At the r2SCAN level, H trapped at a vacancy of Al in TiAl3 (space group I4/mmm, No. 139) (lowest-energy Al site, H coordinated by 2 Ti and 2 Al) shows a nearest H–Ti separation of 1.97 Å, a nearest H–Al separation of 2.03 Å and a H–vacancy distance (vacancy on the nearest ideal Al site) of 1.19 Å.
According to r2SCAN, H occupying an interstitial site at the (131) twin boundary of C54-structured TiSi2 (solute loading 1.37 atoms nm⁻², a the shortest axis, c the longest) has a nearest-neighbour H–Ti spacing (minimum) of 1.88 Å, a nearest-neighbour H–Si spacing (minimum) of 2.04 Å, a Bader charge of the H solute of -0.54 e and a normal expansion relative to the clean grain boundary of 0.03 Å.